Computed values

Q: What does r2SCAN on r2SCAN+rVV10 geometries give for a surface Cu atom (bonded to 8 Cu, and to N of the adsorbate; level with the adsorbate-free surface's top heavy atom; one of 4 alike) beside reacted NF3 (split into FN (on Cu) and 2 × F (on Cu)) on pristine Cu(100) (surface coverage 0.99 nm⁻²) (remark: other products may be lower)?
A: The ground-state q_Bader(Cu) is 0.25 e and the final-state Bader charge of Cu, including the core-hole charge is 0.71 e.